Computed values

the reactant complex of the gas-phase reaction MoOF4 + Si(NH2)(OSiH3)3 → MoO(NHSi(OSiH3)3)F3 + HF (singlet; second reactant: a molecular model of an amino group on oxide; surface modeled: silicon oxynitride) was studied in ωB97X-D3(BJ), where its H-F distance (bond that the reaction forms) equals 2.58 Å and its H-F Mayer bond order (bond that the reaction forms) equals 0.00.
the NbF₅·HN(CH₃)₂ adduct preceding gas-phase protolysis to Nb(N(CH₃)₂)F₄ and HF (spin multiplicity 1) was studied in ωB97X-D3(BJ), where its H-F distance (bond that the reaction forms) equals 2.51 Å and its H-F Mayer bond order (bond that the reaction forms) equals 0.00.